When ThPtAl4Ge2 (R-3m) is calculated with r²SCAN, the unscreened plasma energy of free electrons is 3.78 eV, the least unscreened plasma energy over polarisations is 2.17 eV, the lowest plasmon is 15.99 eV, the sunlight absorbed by an opaque piece is 48 %, the daylight through a 10 nm film is 20 % and the width of hyperbolic range is 0.06 eV.
We ran r2SCAN+rVV10 on La4BiNSe2 (Cmcm) and found that its unscreened plasma energy of free electrons is 2.06 eV, its least unscreened plasma energy over polarisations is 1.34 eV, its lowest plasmon is 11.70 eV, its sunlight absorbed by an opaque piece is 65 %, its daylight through a 10 nm film is 51 % and its width of hyperbolic range is 0.00 eV.
When BaRuZn3 (#221) is calculated with r²SCAN, the unscreened plasma energy of free electrons is 3.67 eV, the lowest plasmon is 11.96 eV, the sunlight absorbed by an opaque piece is 51 %, the daylight through a 10 nm film is 50 % and the mean interband ε2 from 800 to 2500 nm is 23.
We ran r²SCAN on Ca2Pt4CuSi3 (#115) and found that its unscreened plasma energy of free electrons is 4.67 eV, its least unscreened plasma energy over polarisations is 3.52 eV, its lowest plasmon is 15.28 eV, its plasmonic quality −ε1/ε2 at 633 nm is 0.53, its sunlight absorbed by an opaque piece is 37 % and its daylight through a 10 nm film is 34 %.
When LaZn (#62) is calculated with r²SCAN, the unscreened plasma energy of free electrons is 3.08 eV, the least unscreened plasma energy over polarisations is 3.02 eV, the lowest plasmon is 11.55 eV, the plasmonic quality −ε1/ε2 at 633 nm is 0.26, the sunlight absorbed by an opaque piece is 39 % and the daylight through a 10 nm film is 20 %.
When L12 TiAl3 (Pm-3m) is calculated with r²SCAN, the unscreened plasma energy of free electrons is 5.99 eV, the lowest plasmon is 16.77 eV, the sunlight absorbed by an opaque piece is 41 %, the daylight through a 10 nm film is 25 % and the mean interband ε2 from 800 to 2500 nm is 25.
When Hf6Al7 (#166) is calculated with r²SCAN, the unscreened plasma energy of free electrons is 2.30 eV, the least unscreened plasma energy over polarisations is 2.19 eV, the lowest plasmon is 17.17 eV, the plasmonic quality −ε1/ε2 at 633 nm is 0.09, the sunlight absorbed by an opaque piece is 40 % and the daylight through a 10 nm film is 18 %.
We ran r²SCAN on Sc2GaBi (#63) and found that its unscreened plasma energy of free electrons is 2.34 eV, its least unscreened plasma energy over polarisations is 1.56 eV, its lowest plasmon is 14.54 eV, its sunlight absorbed by an opaque piece is 52 %, its daylight through a 10 nm film is 27 % and its width of hyperbolic range is 0.00 eV.